According to DLPNO-CCSD(T)/CBS//B3LYP-D4 plus ωB97M-V/SMD solvation, the aqueous cleavage of the Si-O bond of SiH2(SiH3)-OH (a cluster model of silicon) by OH⁻ (3 further explicit waters, etchant at 1 mol/L, associative path) (remark: this method missed its lab check) has a reactant-complex free energy at 25 °C, referenced to the free reactants of -12.0 kJ/mol, a free energy of the Si–O bond-forming transition state TS1 relative to the isolated reactants at 25 °C of 46.9 kJ/mol, a ΔG of the adduct intermediate with respect to the separate reactants at 25 °C of 17.3 kJ/mol, a Gibbs free energy change ΔG on going from the separated reactants to the second TS (Si–O scission) at 25 °C of 40.7 kJ/mol and a ΔG of the product complex vs. separated reactants (25 °C) of -16.5 kJ/mol.
At the ωB97M-V/SMD//B3LYP-D4 level, the cleavage of the Si–O bond by H3PO4 in water for the Si(OH)2F-OSiH3 cluster model of SiO2 (without additional explicit water molecules, etchant 1 mol L⁻¹, associative route) (remark: this method missed its lab check) shows a reactant-complex free energy at 25 °C, referenced to the free reactants of 14.0 kJ/mol, a free energy of the Si–O bond-forming transition state TS1 relative to the isolated reactants at 25 °C of 37.0 kJ/mol, a ΔG of the first intermediate (adduct) vs. separated reactants at 25 °C of 31.7 kJ/mol, a ΔG of TS2 vs. separated reactants (H transfer, 25 °C) of 59.8 kJ/mol, a Gibbs free energy of the second intermediate (adduct) relative to the separated reactants at 25 °C of 54.2 kJ/mol and a relative Gibbs energy of TS3 (Si-O scission, 25 °C, separated reactants = 0) of 55.0 kJ/mol.
At the ωB97M-V/SMD//B3LYP-D4 level, H3O⁺-mediated In–O bond hydrolysis in In(OH)F(H2O)–OIn(OH)2(H2O) (In2O3 cluster model) in aqueous solution (3 additional explicit water molecules, 1 M etchant, hydrolysis) (remark: this method missed its lab check; includes the metal's uptake of water; the metal may hold too few waters; forms with a further bridge, which can be much lower, were left out) shows a reactant-complex free energy at 25 °C, referenced to the free reactants of -97.7 kJ/mol, a Gibbs free energy of activation for In–O bond cleavage at 25 °C relative to the separated reactants of -55.3 kJ/mol and a ΔG of the product complex vs. separated reactants (25 °C) of -72.2 kJ/mol.
According to LC-ωPBE-D3(BJ)/SMD//B3LYP-D4, the splitting of the Si–F bond in Si(SiH3)3–F (a cluster mimicking Si after halogen-based etching) by molecular water under aqueous conditions (no extra explicit waters, [etchant] = 1 mol/L, direct path with no adduct formed) (remark: this method missed its lab check) has a reactant-complex free energy at 25 °C, referenced to the free reactants of 15.0 kJ/mol, a G(TS) − G(separated reactants) at 25 °C for forming Si-O, breaking Si-F and transferring H of 129.3 kJ/mol and a ΔG of the product complex vs. separated reactants (25 °C) of 33.3 kJ/mol.
According to ωB97M-V/SMD//B3LYP-D4, F⁻-mediated splitting of ScCl2(H2O)-NHSc(OH)2(H2O) (ScN model cluster) at its Sc–N bond under aqueous conditions (3 extra explicit H2O, [etchant] = 1 M, incoming ligand coordinates to the metal first) (remark: this method missed its lab check; includes the metal's uptake of water; the metal may hold too few waters; forms with a further bridge, which can be much lower, were left out) has a reactant-complex free energy at 25 °C, referenced to the free reactants of -86.4 kJ/mol, a free energy of the Sc–F bond-forming transition state TS1 relative to the isolated reactants at 25 °C of -62.1 kJ/mol, a free energy at 25 °C of the intermediate with the bond unbroken and a new non-aqua ligand on the metal centre, relative to the isolated reactants of -119.9 kJ/mol, a G(TS2) − G(separated reactants) for Sc–N bond breaking with H transfer at 25 °C of -56.6 kJ/mol and a ΔG of the product complex vs. separated reactants (25 °C) of -170.3 kJ/mol.
At the ωB97M-V/SMD//B3LYP-D4 level, Ge(SiH3)(OH)2–SiH3 + H2O (aqueous Ge–Si cleavage, SiGe cluster model) (associative mechanism, in pure water, 4 extra water molecules treated explicitly) (remark: this method missed its lab check) shows a reactant-complex free energy at 25 °C, referenced to the free reactants of 15.3 kJ/mol, a ΔG of the first intermediate (adduct) vs. separated reactants at 25 °C of 90.3 kJ/mol, a Gibbs free energy change ΔG on going from the separated reactants to the second TS (Ge–Si scission) at 25 °C of 153.4 kJ/mol, a Gibbs free energy change at 25 °C from the separated reactants to the second intermediate, with the bond broken and a new group bonded to the central atom of 149.4 kJ/mol, a ΔG‡ for H transfer via TS3 measured from the separated reactants at 25 °C of 157.3 kJ/mol and a ΔG of the product complex vs. separated reactants (25 °C) of -13.6 kJ/mol.
According to PBE0-D3(BJ)/SMD//B3LYP-D4, the aqueous oxidation of the Si-Si bond of Si(OH)2-Si on an edge of a ten-atom cage cut from silicon and capped with H, as on a (100) face (a cluster model of silicon) by H2O2 with HF (3 further explicit waters, etchant at 1 mol/L, its parts already together, multistep oxidation) (remark: this method missed its lab check) has a reactant-complex free energy at 25 °C, referenced to the free reactants of 3.7 kJ/mol, a ΔG of the adduct intermediate with respect to the separate reactants at 25 °C of 65.2 kJ/mol, a free energy of the second transition state (formation of the Si-O bond, cleavage of the Si-Si and O-O bonds and 2 hydrogen transfers) with respect to the isolated reactants at 25 °C of 71.7 kJ/mol and a ΔG of the product complex vs. separated reactants (25 °C) of -490.0 kJ/mol.
According to ωB97M-V/C-PCM//B3LYP-D4, the breaking of the Si-Ge bond in a cluster model of SiGe, SiH(OH)2-GeH3, by HF with H3O⁺ participation in the aqueous phase (3 extra explicit H2O, [preassociated etchant] = 1 M, associative mechanism) (remark: this method missed its lab check) has a reactant-complex free energy at 25 °C, referenced to the free reactants of 26.2 kJ/mol, a Gibbs free energy of the first transition state (Si-F bond formation and H transfer) relative to the separated reactants at 25 °C of 76.9 kJ/mol, a ΔG of the first intermediate (adduct) vs. separated reactants at 25 °C of 60.6 kJ/mol, a Gibbs free energy change ΔG on going from the separated reactants to the second TS (Si–Ge scission) at 25 °C of 90.3 kJ/mol, a Gibbs free energy change at 25 °C from the separated reactants to the second intermediate, with the bond broken and a new group bonded to the central atom of 70.0 kJ/mol and a ΔG of the product complex vs. separated reactants (25 °C) of -88.3 kJ/mol.
At the ωB97M-V/SMD//B3LYP-D4 level, the aqueous cleavage of the Si-O bond of Si(OH)3-OC2H5 (a cluster model of deposited SiO2) by OH⁻ (microsolvated by 3 extra waters, 1 mol/L etchant, associative route) (remark: this method missed its lab check) shows a reactant-complex free energy at 25 °C, referenced to the free reactants of -9.2 kJ/mol, a free energy of the Si–O bond-forming transition state TS1 relative to the isolated reactants at 25 °C of 39.1 kJ/mol, a ΔG of the adduct intermediate with respect to the separate reactants at 25 °C of 11.6 kJ/mol, a Gibbs free energy change ΔG on going from the separated reactants to the second TS (Si–O scission) at 25 °C of 35.3 kJ/mol and a ΔG of the product complex vs. separated reactants (25 °C) of -13.1 kJ/mol.
At the PBE0-D3(BJ)/SMD//B3LYP-D4 level, the aqueous cleavage of the Si-P bond of Si(OH)3-PH2 (a cluster model of phosphorus-doped silicon) by F⁻ (microsolvated by 3 extra waters, 1 mol/L etchant, associative route) (remark: this method missed its lab check) shows a reactant-complex free energy at 25 °C, referenced to the free reactants of 7.0 kJ/mol, a free energy of the Si–F bond-forming transition state TS1 relative to the isolated reactants at 25 °C of 40.5 kJ/mol, a ΔG of the first intermediate (adduct) vs. separated reactants at 25 °C of 30.7 kJ/mol, a Gibbs free energy change ΔG on going from the separated reactants to the second TS (Si–P scission) at 25 °C of 34.6 kJ/mol, a Gibbs free energy change at 25 °C from the separated reactants to the second intermediate, with the bond broken and a new group bonded to the central atom of 5.3 kJ/mol and a ΔG‡ for H transfer via TS3 measured from the separated reactants at 25 °C of 8.9 kJ/mol.
At the ωB97M-V/C-PCM//B3LYP-D4 level, the wet hydrolysis step breaking the Si–C bond of SiF3–CH2F, a low-k film cluster model with or without prior plasma exposure (associative mechanism, in pure water, 3 extra water molecules treated explicitly) (remark: this method missed its lab check) shows a reactant-complex free energy at 25 °C, referenced to the free reactants of 35.3 kJ/mol, a Gibbs free energy of the first transition state (Si-O bond formation and H transfer) relative to the separated reactants at 25 °C of 39.0 kJ/mol, a ΔG of the adduct intermediate with respect to the separate reactants at 25 °C of 16.2 kJ/mol, a ΔG of TS2 vs. separated reactants (Si–C cleavage + H transfer, 25 °C) of 139.0 kJ/mol and a ΔG of the product complex vs. separated reactants (25 °C) of -92.5 kJ/mol.
According to ωB97M-V/C-PCM//B3LYP-D4, the peracetic-acid-mediated oxidation of the Si-C linkage of Si(OH)2F-CH3 (cluster model of low-k OSG) in water (1 M etchant, +3 explicit H2O, multi-step oxidation) (remark: this method missed its lab check) has a reactant-complex free energy at 25 °C, referenced to the free reactants of 18.7 kJ/mol, a ΔG of the adduct intermediate with respect to the separate reactants at 25 °C of 65.8 kJ/mol and a ΔG of the product complex vs. separated reactants (25 °C) of -312.9 kJ/mol.
At the ωB97M-V/SMD//B3LYP-D4 level, Si-Ge bond oxidation in an aqueous medium with H2O2 as the oxidizing agent (SiGe represented by a Si(OH)3-Ge(SiH3)3 cluster) (1 M etchant, +3 explicit H2O, multi-step oxidation) (remark: this method missed its lab check) shows a reactant-complex free energy at 25 °C, referenced to the free reactants of 19.2 kJ/mol, a ΔG of the adduct intermediate with respect to the separate reactants at 25 °C of 73.0 kJ/mol, a Gibbs energy of the second transition state relative to the separated reactants, Ge-O forms, Si-Ge breaks, O-O breaks and 2 H transfers, 25 °C of 86.1 kJ/mol and a ΔG of the product complex vs. separated reactants (25 °C) of -432.7 kJ/mol.
At the r²SCAN-D4/SMD//B3LYP-D4 level, Si–Si bond cleavage in the SiGe cluster model SiF3-Si(SiH3)(GeH3)2 by HF2⁻ in aqueous solution (microsolvated by 3 extra waters, 1 mol/L etchant, associative route) (remark: this method missed its lab check) shows a reactant-complex free energy at 25 °C, referenced to the free reactants of 18.9 kJ/mol, a free energy of the Si–F bond-forming transition state TS1 relative to the isolated reactants at 25 °C of 19.9 kJ/mol, a ΔG of the first intermediate (adduct) vs. separated reactants at 25 °C of -13.2 kJ/mol, a free energy of the Si–F bond-forming/H-transfer transition state TS2 at 25 °C relative to the reactants at infinite separation of -0.1 kJ/mol, a Gibbs free energy of the second intermediate (adduct) relative to the separated reactants at 25 °C of -19.2 kJ/mol and an INT3 free energy at 25 °C referenced to infinitely separated reactants (after bond scission, with a new group on the reaction center) of -15.2 kJ/mol.
At the LC-ωPBE-D3(BJ)/SMD//B3LYP-D4 level, H3O⁺-mediated Mo–O bond hydrolysis in MoO2(OH)–OMoO2OH (MoO3 cluster model) in aqueous solution (6 additional explicit water molecules, 1 M etchant, hydrolysis) (remark: this method missed its lab check; includes the metal's uptake of water; the metal may hold too few waters; forms with a further bridge, which can be much lower, were left out) shows a reactant-complex free energy at 25 °C, referenced to the free reactants of -3.5 kJ/mol, a Gibbs free energy of activation for Mo–O bond cleavage at 25 °C relative to the separated reactants of 33.0 kJ/mol and a ΔG of the product complex vs. separated reactants (25 °C) of 24.6 kJ/mol.
According to LC-ωPBE-D3(BJ)/SMD//B3LYP-D4, the reaction of F⁻ in water that breaks the Si-O bond of Si(CH2Cl)(CH3)2-OSiH3 (cluster model of a silylated oxide or low-k film) (microsolvated by 3 extra waters, 1 mol/L etchant, associative route) (remark: this method missed its lab check) has a reactant-complex free energy at 25 °C, referenced to the free reactants of 37.4 kJ/mol, a free energy of the Si–F bond-forming transition state TS1 relative to the isolated reactants at 25 °C of 90.7 kJ/mol, a ΔG of the adduct intermediate with respect to the separate reactants at 25 °C of 79.1 kJ/mol, a Gibbs free energy change ΔG on going from the separated reactants to the second TS (Si–O scission) at 25 °C of 93.8 kJ/mol and a ΔG of the product complex vs. separated reactants (25 °C) of 76.1 kJ/mol.